DFT results

With r2SCAN+rVV10, we obtain for an N atom (in C8H20N2Si; bonded to 2 C and Si, and to Ru of the surface) of reacted SiH2(NEt2)2 (split into C8H20N2Si (on Ru) and 2 × H (on Ru)) on clean Ru(0001) (adsorbed at an areal density of 0.63/nm²) (remark: other products may be lower) a shortest bond length N-C of 1.48 Å, a longest bond length N-C of 1.49 Å, a bond length N-Si of 1.82 Å, a bond length N-Ru (to the surface) of 2.30 Å and a height above the adsorbate-free surface's top heavy atom of 2.4 Å.
Calculations on an N atom (in C6H17N2OZr; bonded to 2 C and Zr; one of 2 alike) of the adsorbed product of the step O-Zr(NEtMe)3* + H2O → O-Zr(NEtMe)2(OH)* + HNEtMe (earlier: Zr(NEtMe)4 binds at O-H and loses NEtMe as HNEtMe) on α-cristobalite SiO2 (101) with silanol number αOH = 4.9 nm⁻² (single silanols) (adsorbed at an areal density of 0.61/nm²) with r2SCAN+rVV10 (remark: the product may have lower forms) yield a shortest bond length N-C of 1.44 Å, a longest bond length N-C of 1.46 Å, a bond length N-Zr of 2.03 Å and a height above the adsorbate-free surface's top heavy atom of 2.6 Å.